Formula, System, Theory, Remark, Initial-state Ga 1s core-level binding energy shift relative to the Ga average in the defect-free film [eV], "Ga 1s binding energy shift in the initial-state approximation, relative to the same atom without the defect [eV]"
amorphous InGaZnO4 of low density (5.24 g/cm³), "Ga atom (neighbours O at 1.85, 1.92, 1.99 and 2.00 Å; H at 1.65 Å; nearest metal In at 3.08 Å; 1.65 Å from the defect) at interstitial H (charge -1; as H on metal; nearest metals Ga at 1.6 Å, In at 2.0 Å, Ga at 2.9 Å, Ga at 3.1 Å and Ga at 3.1 Å)", r2SCAN, "not checked against measurements; a learned potential made the glass; usually not the lowest form at this charge; without the cell's charged background, about 0.2 eV higher per unit of positive charge; with the core hole its sign may differ", 0.07, -0.23